DFT results

bare W(110), reaction Mo(MeCp)(CO)2(NO) → Mo(MeCp)(CO)(NO)* + CO* (Mo(MeCp)(CO)2(NO) = dicarbonyl(methylcyclopentadienyl)(nitrosyl)molybdenum), 1.13 nm² cell by RPBE//r2SCAN+rVV10 (remark: not checked against measurements) -> final-state energy with products adsorbed, relative to reactants at infinite separation -3.60 eV
surface reaction SiN(ads) → N(ads) + Si(ads) on Ir(111) by rev-vdW-DF2 (remark: not checked against measurements) -> reaction energy with each species adsorbed separately -0.65 eV
reaction SiHOCH(CH2N(CH3)2)(CH3)* → dmap* + SiH* on Ni/Si-terminated NiSi(010) (axes b < a < c), dmap: 1-dimethylamino-2-propoxide by r2SCAN+rVV10//rev-vdW-DF2 (remark: not checked against measurements) -> reaction energy with each species adsorbed separately -0.50 eV
surface reaction Al(C₂H₅)₃F* + TiF₃* → Al(C₂H₅)₂F* + Ti(C₂H₅)F₃* on the Al-terminated γ-TiAl(110) surface by r2SCAN+rVV10//rev-vdW-DF2 (remark: this method puts whole depositions too far uphill; the energy of spin polarization is rev-vdW-DF2's; the slab's lower magnetic state isn't used) -> reaction energy with each species adsorbed separately -1.27 eV
CH₃CH₂CH* → CH₃CH₂C* + H* on Rh(111) by optB88-vdW//rev-vdW-DF2 (remark: not checked against measurements) -> reaction energy with each species adsorbed separately -0.74 eV
clean copper (111) surface, reaction Ru(tmm)(CO)3 → Ru(tmm)(CO)2* + CO* (Ru(tmm)(CO)3 = tricarbonyl(trimethylenemethane)ruthenium) at a full inhibitor layer of ethanol (bound by EtOH → C2H5O* + ½ H2; 4.7 per nm²), 1.48 nm² cell by optB88-vdW//r2SCAN+rVV10 (remark: not checked against measurements; the inhibitors move aside, over an unknown barrier) -> final-state energy with products adsorbed, relative to reactants at infinite separation 0.55 eV
Mo(NH₃)Cl₄* dissociation to MoCl₄* + NH₃* on β-Mo₂N(001) (Mo/N termination) by r2SCAN+rVV10//rev-vdW-DF2 (remark: this method puts whole depositions too far uphill; may include the slab's own magnetism; the program warned about an electronic state) -> reaction energy with each species adsorbed separately -0.21 eV
the reaction SiHN(C(CH3)(NCH3))(CH3)* → SiN(C(CH3)(NCH3))(CH3)* + H* on Si-terminated NiSi2(111) by rev-vdW-DF2 (remark: not checked against measurements) -> reaction energy with each species adsorbed separately 0.05 eV
F-terminated Si₀.₅Ge₀.₅(100)-(2×1) surface with one F per dimer atom, etch step (*Ge)SiF3 + F(g) → *Ge• + SiF4(g) (F• breaking the last Si-Ge back bond, from the Si side; once the site has reacted with 2 F2), at a site where one Si atom starts bonded to F at 1.56, F at 1.59, F at 1.59, Ge at 2.36 Å, 1.22 nm² cell by rev-vdW-DF2//r2SCAN+rVV10 (remark: not checked against measurements; its electronic state is in doubt; one random arrangement of the alloy) -> energy of reaction from the isolated reactants to the adsorbed products, without desorption -5.02 eV, ΔE_des of the gaseous product 0.41 eV
adsorbate-free Ru(0001), reaction NMe2* → MeN=CH2* + H* (ligand's decomposition on a metal; following HNMe2 → NMe2* + H), 1.01 nm² cell by r2SCAN+rVV10 (remark: not checked against measurements) -> net energy change on reaction, ΔE -0.33 eV
bare Mo(110), reaction Mo-[C3H7Si]* + MoCl5 → Mo-MoCl4* + [C3H7Si]Cl at a full inhibitor layer of trichloro(propyl)silane (bound by Si(nPr)Cl3 → SiC3H7* + 3 Cl*; 2.0 per nm²), 1.54 nm² cell by rev-vdW-DF2//r2SCAN+rVV10 (remark: not checked against measurements; other bonds change too) -> overall energy change of reaction from isolated reactants to isolated products 0.20 eV
step Si₂H₆* + Cl* → SiH₃SiH₂* + HCl* on the Si-terminated (111) facet of the C54 phase of TiSi₂ by r2SCAN+rVV10//rev-vdW-DF2 (remark: not checked against measurements) -> reaction energy with each species adsorbed separately 0.77 eV
a-Si₃N₄ surface bearing 4.3 NH₂ groups and 4.3 NH groups per nm², reaction N-H* + Ru(dmbd)(CO)3 → N-Ru(CO)3(dmbd·H)* (Ru(dmbd)(CO)3 = tricarbonyl(2,3-dimethylbutadiene)ruthenium), 1.16 nm² cell by r2SCAN+rVV10 (remark: not checked against measurements; its edge-sharing tetrahedra may be unusually reactive; one patch of a glass that a learned potential made; the slab has a lower form) -> final-state energy with products adsorbed, relative to reactants at infinite separation 0.54 eV
surface reaction CH₃CH(CH₃)NC(ads) + O(ads) → CH₃CH(CH₂)NC(ads) + OH(ads) on Ni(111) by r2SCAN+rVV10//rev-vdW-DF2 (remark: not checked against measurements) -> reaction energy with each species adsorbed separately 0.38 eV
Ta(NH₃)Cl(ads) → Ta(NH₃)(ads) + Cl(ads) on ε-TaN(101̄1) (N termination) by optB88-vdW//rev-vdW-DF2 (remark: this method puts whole depositions too far uphill) -> reaction energy with each species adsorbed separately 0.12 eV
amorphous Al2O3 with 7.2 OH per nm², reaction O-H* + Hf(NMe2)4 → O-Hf(NMe2)3* + HNMe2 (Hf(NMe2)4 = tetrakis(dimethylamido)hafnium) at a full inhibitor layer of acetylacetone (enol) (bound by Hacac + OH* → C5H7O2* + H2O; 3.6 per nm²), less one molecule per cell,, 1.11 nm² cell by ωB97M-V//r2SCAN+rVV10 (remark: not checked against measurements; one patch of a glass that a learned potential made; the slab has a lower form) -> final-state energy with products adsorbed, relative to reactants at infinite separation -0.18 eV
scission of surface-bound CH₂CCHCCH into surface-bound CH₂CCHC and CH on the Al termination of θ-CuAl₂(001) by optB88-vdW//rev-vdW-DF2 (remark: not checked against measurements; the surface itself rearranges) -> reaction energy with each species adsorbed separately -0.37 eV
surface reaction Si₂Cl₆* → 2 SiCl₃* over the Si-terminated (112) plane of tetragonal MoSi₂ by optB88-vdW//rev-vdW-DF2 (remark: not checked against measurements) -> reaction energy with each species adsorbed separately -1.69 eV
Si₄₆N₃₂C₂₆H₂₈ model of a-SiCN:H at 21 at% H, reaction Si-C + NH3 → Si-NH2 + H-C of one molecule with one Si-C bond, at one 1.91 Å bond picked for a low product, with the attacked Si bonded to 2 N and 2 C, and the leaving C to 1 H and 3 Si at angles of 84°, 114° and 122° to the bond by r2SCAN on r2SCAN+rVV10 geometries (remark: the same calculation in r2SCAN+rVV10 missed its lab check on reaction energies; the glass is a bond-switching model; this glass's gap and easiest reactions may be those of defects) -> reaction energy relative to the gas-phase molecule and the pristine glass (negative = exothermic) -0.80 eV
amorphous SiO2 with 4.1 OH per nm², reaction O-H* + Zr(NMe2)4 → O-Zr(NMe2)3* + HNMe2 (Zr(NMe2)4 = tetrakis(dimethylamido)zirconium) at a full inhibitor layer of (dimethylamino)trimethylsilane (bound by SiMe3(NMe2) + H* → SiC3H9* + C2H7N; 2.8 per nm²), less one molecule per cell,, 1.45 nm² cell by rev-vdW-DF2//r2SCAN+rVV10 (remark: not checked against measurements; one patch of a glass that a learned potential made; the slab has a lower form) -> final-state energy with products adsorbed, relative to reactants at infinite separation -1.56 eV, overall energy change of reaction from isolated reactants to isolated products -0.77 eV
clean (100)-oriented TiN surface, reaction SiMe(NMe2)3 → C7H20N3Si* + H* (by C-H scission, on the surface's metal atoms; SiMe(NMe2)3 = tris(dimethylamino)(methyl)silane), 1.16 nm² cell by optB88-vdW//r2SCAN+rVV10 (remark: not checked against measurements) -> final-state energy with products adsorbed, relative to reactants at infinite separation -0.75 eV
otherwise clean Si(001)-2×1, reaction H* + H* → H2(g) (recombinative desorption) at facing atoms of two dimer rows (Si-H and Si-H), 2.36 nm² cell by RPBE//r2SCAN+rVV10 (remark: not checked against measurements; a bare dimer is flat rather than buckled in some state; a state with two lone dangling bonds may have a lower, spin-polarized form; its electronic state is in doubt) -> E_rxn, adsorbed final state, no desorption 1.91 eV
Co(0001) with 1.2×10¹⁴ Br/cm² on its terrace, etch step *Co + *Br → CoBr(g) (the Co is an adatom, and takes Br from the terrace), 0.84 nm² cell by r2SCAN+rVV10 (remark: not checked against measurements; the open-shell product is less sure) -> reaction energy with the separated products as the final state 4.00 eV
hydrogenated amorphous carbon with 36 atomic percent hydrogen (simulated as C₉₆H₅₄), reaction C=C + HF → C(F)-CH of one molecule with one C=C bond, at one 1.34 Å bond picked for a low transition state, with the attacked C bonded to 3 C, and the double bond's other C to 1 H and 2 C at angles of 116° and 128° to the bond by rev-vdW-DF2 on r2SCAN+rVV10 geometries (remark: the same calculation in r2SCAN+rVV10 missed its lab check on reaction energies; the glass is a bond-switching model) -> reaction energy relative to the gas-phase molecule and the pristine glass (negative = exothermic) -0.71 eV